Calculated properties

Crystal & Space group & Case & Method & Calculated E_g^dir [eV] \\
\hline
Rb2PdH2 & I4/mmm & (001) surface, 19.0 Å film & r2SCAN+rVV10+SOC & 1.519 \\